Computed values

[r²SCAN + one-dimensional multiphonon theory with HSE06 coupling] monoclinic zirconium dioxide [P21/c, No. 14], N at the O position, on the O site with 3 Zr neighbours at a mean 2.09 Å, net spin 1 μB at charge +4 and 0 μB at charge +3, in a metastable form at charge +4 (remark: it has rearranged away from the named sites; one charge is never the lowest (negative U); the spin is unsure; other routes probably dominate; such values missed their lab check badly, and real capture can be far faster): direct multiphonon capture cross-section at 300 K (electron capture at charge +4) = 4.7e-24 cm²